Computed values

With r²SCAN on HSE06 geometries, we obtain for interstitial Ru (Ruᵢ) in silicon (Si) (charge -1, spin 1/2, about D2d symmetry, nucleus: Si with 4 Si at 2.35 to 2.38 Å and 1 Ru at 2.68 Å, 2.68 Å from the atom with the most spin, mean of 2 alike) (remark: the isotropic part lacks core polarization) a ²⁹Si isotropic hyperfine coupling constant of -3.57 MHz and a silicon-29 dipolar hyperfine coupling constant (A∥ − A_iso)/2 of -0.24 MHz.